Compound & Space group & System & Method & Remark & Result \\
\hline
Zr$_{4}$Ta$_{4}$HgAu$_{3}$ & I4mm & - & MACE-MPA-0 (machine-learned potential) & without LO-TO splitting & maximum zone-center phonon frequency (no LO-TO splitting) 176 cm⁻¹ \\
Ca$_{2}$LaSc & P4mm & on the lattice of Ca2LaY & HISS & - & electronic DOS in a window of about ±0.2 eV centered on the Fermi energy 0.794 states/eV per atom; ⟨v$_{F}$⟩ 1.481 10⁵ m/s \\
tetragonal silicon disulfide & - & +0.8% biaxial strain in the (100) plane & PBEsol on HSE06 bands with spin–orbit coupling & - & mean mobility of electrons over crystal directions at room temperature 123.0 cm²/Vs; average in-plane electron mobility at room temperature (strain plane) 128.7 cm²/Vs; cross-plane electron mobility (normal to the strained plane, 300 K) 111.4 cm²/Vs; hole mobility at room temperature averaged over x, y and z 22.46 cm²/Vs; average μ$_{h}$ in the strain plane at room temperature 20.49 cm²/Vs; out-of-plane hole mobility at room temperature (normal to the strain plane) 26.39 cm²/Vs \\
Sn$_{3}$C & P6$_{3}$mc & - & rev-vdW-DF2 & - & calculated bandgap 0.00 eV \\
Li2MgHgF6 & R3 & +3% uniaxial strain along [0001], other dimensions held & GGA-PBEsol & without LO-TO splitting & maximum zone-center phonon frequency (no LO-TO splitting) 432 cm⁻¹ \\
Y$_{2}$VAsO$_{8}$ & I$\bar{4}$m2 & - & SevenNet-l3i5 (machine-learned potential) & - & bulk elastic modulus 123 GPa \\
LaAuGa3 & I4mm & - & HSE & - & formation energy per atom -0.74 eV/atom \\
Ti2FeH2 & I4/mmm & - & r²SCAN & without LO-TO splitting & maximum zone-center phonon frequency (no LO-TO splitting) 1313 cm⁻¹ \\